Computed values

r²SCAN predicts that Ti6SnBi (space group Pm-3) has a perceptual lightness L* of 78, an a* of 2, a b* coordinate in CIELAB colour space of 6 and a C*_ab of 6. r²SCAN gives IrHgIn₃ (space group Pm3̄m) a perceptual lightness L* of 76, an a* of -2, a b* coordinate in CIELAB colour space of -5 and a C*_ab of 6. r²SCAN predicts that Ni2IrZn (space group Cmmm) has a perceptual lightness L* of 83, an a* of 1, a b* coordinate in CIELAB colour space of 5 and a C*_ab of 5. r²SCAN predicts that La₄MgSn₁₂ (space group Im3̄m) has a perceptual lightness L* of 85, an a* of 1, a b* coordinate in CIELAB colour space of 0.00 and a C*_ab of 1.